crystal; space group; system; theory; remark; result
SiC3; P-4m2, tetragonal; +1.5% biaxial strain parallel to (001); TPSS; -; cell volume per atom 8 Å^3/atom
TiVCSn; P3m1, trigonal; constrained to the GaVCSn lattice; DFT (PBEsol); -; "density of states within about 0.2 eV of the Fermi energy 0.913 states/eV per atom; mean magnitude of the group velocity on the Fermi surface 1.880 10⁵ m/s"
NiCu; I41/amd; +2.25% biaxial strain in the (001) plane; DFT (PBE); doubtful; relative change in the (001) interplanar spacing -3.057 %
HfPtS4; P2/m, monoclinic; -0.75% biaxial strain parallel to (100); r2SCAN+D3(BJ); -; "distance from hafnium to the furthest atom in its first coordination sphere 2.525 Å; relative change in the (100) interplanar spacing 0.638 %"
BaTe3; P-421m, tetragonal; -; DFT (r2SCAN); -; calculated direct band gap 0.903 eV
CaAgGe; P-62m, hexagonal; +1.5% biaxial strain parallel to (0001); vdW-DF-C09; -; "density of states within about 0.2 eV of the Fermi energy 0.592 states/eV per atom; energy difference ΔE with respect to the unstrained lattice 3.773 meV atom⁻¹; average in-plane stress (σxx + σyy)/2 (tensile > 0) 1.524 GPa"
VRu2NbO8; Pm, monoclinic; -; DFT (PBEsol); -; formation energy from the elements -1.9 eV/atom
TaNbCN; P3m1, trigonal; at 7.5 gigapascals; PW91; -; "density of states within about 0.2 eV of the Fermi energy 0.399 states/eV per atom; mean magnitude of the group velocity on the Fermi surface 4.544 10⁵ m/s"
Ta2W2MoS10; -; two-dimensional (2D) nanosheet; DFT (r2SCAN); -; "mean nearest-neighbour distance 2.418 Å; vertical height h between the lowest and highest atoms 3.112 Å; lattice parameter a 3.259 Å; lattice constant b 28.23 Å; mean bond length between the Ta site and its 6 nearest neighbours 2.453 Å"
Hf2Zr3NbN6; P3m1; -; SCAN; -; density of states within about 0.4 eV of the Fermi energy 0.271 states/eV per atom
ordered Ge0.2Si0.8C; R3m, rhombohedral; -; DFT (PBE); -; formation energy from the elements -0.1 eV/atom
Ti2HfMoC4; P2/m, monoclinic; uniaxially strained by +3.6% along [001]; DFT (PBE); -; cell volume per atom 11 Å^3/atom
HfZrGe2O8; P422; +2.4% biaxial strain in the (001) plane; DFT (PBEsol); -; cell volume per atom 11 Å^3/atom
BaPbZr2O6; I4mm, tetragonal; -; DFT (PBEsol); -; effective mass of electrons 0.58 m₀
NbPtSe2Te2; Pm; -; PBE+D3(BJ); -; formation energy from the elements -0.4 eV/atom
K3Au3Sb2; R-3m, rhombohedral; uniaxially strained by +1.5% along [0001]; DFT (PBE); -; calculated E_gap 1.1 eV